Within DFT-HSE06, Ra2BiSbO6 (Fm-3m) is found to have a net spin moment of 0.0 μB per atom.
HoAgTe₂ (P4̄2₁m) was studied in r2SCAN+rVV10 (remark: 4f moments left out), where its net spin moment equals 0.0 μB per atom.
GaMgGeN₃ (P2₁) was studied in DFT-HSE06, where its net spin moment equals 0.0 μB per atom.
Within DFT-r2SCAN, Hf2ReSi2 (P4/mbm) is found to have a net spin moment of 0.0 μB per atom.
Within DFT-PBE, LaSb₃ (Pm3̄m) is found to have a net spin moment of 0.0 μB per atom.
Within DFT-r2SCAN, Cu₄NaS₄ (P3̄m1) is found to have a net spin moment of 0.0 μB per atom.
Within DFT-HSE06, NaInC₂O₆ (Pbcn) is found to have a net spin moment of 0.0 μB per atom.
Sc₃B₂NS (R3m) was studied in DFT-r2SCAN, where its net spin moment equals 0.0 μB per atom.
Within r2SCAN+rVV10, Bi2Te3 (Immm) is found to have a net spin moment of 0.0 μB per atom.
Zr₃I₂Br₄ (Cm) was studied in vdW-DF-cx, where its net spin moment equals 0.0 μB per atom.
PtLaGe₃ (I4mm) was studied in DFT-r2SCAN, where its net spin moment equals 0.0 μB per atom.
NaClO2 (C2/c) was studied in r2SCAN+rVV10, where its net spin moment equals 0.0 μB per atom.
CuCa₂LiSb₄ (I4̄m2) was studied in r2SCAN+rVV10, where its net spin moment equals 0.0 μB per atom.
Lu₃K₄SbSe₈ (R3̄m) was studied in r2SCAN+rVV10, where its net spin moment equals 0.0 μB per atom.
Cs3CdIn8 (I-4m2) was studied in r2SCAN+rVV10, where its net spin moment equals 0.0 μB per atom.
ordered Hg₀.₅Zn₀.₅O (P4̄m2) was studied in optB86b-vdW, where its net spin moment equals 0.0 μB per atom.
Co₃ScB (Pm3̄m) was studied in DFT-r2SCAN (remark: the magnetic order is undecided), where its net spin moment equals 0.2 μB per atom.
Within DFT-r2SCAN, HgPdMg₂ (Fm3̄m) is found to have a net spin moment of 0.0 μB per atom.
Within DFT-r2SCAN, PdLaAs (P6₃/mmc) is found to have a net spin moment of 0.0 μB per atom.
Be₂Ni₃Y (Cmmm) was studied in r2SCAN+rVV10, where its net spin moment equals 0.0 μB per atom.
Within DFT-r2SCAN, Na4WO5 (P-1) is found to have a net spin moment of 0.0 μB per atom.
PbMg₂BaH₂ (P3̄m1) was studied in DFT-r2SCAN, where its net spin moment equals 0.0 μB per atom.
KBaSb (F-43m) was studied in r2SCAN+rVV10, where its net spin moment equals 0.0 μB per atom.
AcBa₄SbTe₄ (I4/mmm) was studied in r2SCAN+rVV10, where its net spin moment equals 0.0 μB per atom.
Ba₃GeSeS₄ (R3m) was studied in rev-vdW-DF2, where its net spin moment equals 0.0 μB per atom.
SbOCl (C2/m) was studied in DFT-r2SCAN, where its net spin moment equals 0.0 μB per atom.
Al₂ZnMo (I4/mmm) was studied in DFT-r2SCAN, where its net spin moment equals 0.0 μB per atom.
Na₃NXe (Pm3̄m) was studied in r2SCAN+rVV10, where its net spin moment equals 0.0 μB per atom.
ZnCu₂SiTe₄ (I4̄) was studied in r2SCAN+rVV10, where its net spin moment equals 0.0 μB per atom.
Within rev-vdW-DF2, HfBr₃ (P6₃/mcm) is found to have a net spin moment of 0.0 μB per atom.
Ni₂ZrYGe₄ (Immm) was studied in DFT-r2SCAN, where its net spin moment equals 0.0 μB per atom.
Li₂Si₄O₉ (P1̄) was studied in r2SCAN+rVV10, where its net spin moment equals 0.0 μB per atom.